First-principles data

compound; symmetry; system; functional; result
Sr2Ca2SbBiO; I4mm; +1% uniaxial strain along [001]; DFT (PBEsol); "strain-induced change in total energy 0.600 meV atom⁻¹; σ (uniaxial, tension positive) 0.690 GPa"
B2PSb; R3m, #160; +4.5% biaxial strain parallel to (0001); PET-OMat-S (machine-learned potential); "strain-induced change in total energy 50.93 meV atom⁻¹; direction-averaged in-plane stress σip (positive for tension) 11.22 GPa"